{"formula": "MoWO4Cl4", "sg": "Pm", "xc": "DFT-r2SCAN", "remark": "doubtful: it includes the strain energy of another functional's geometry", "energy of mixing from WO2Cl2 and MoO2Cl2 in the Pmc21 structure [meV/atom]": 3.011}